According to r2SCAN, wurtzite gallium(III) nitride (remark: doubtful) has an extinction coefficient at 193 nm of 1.057.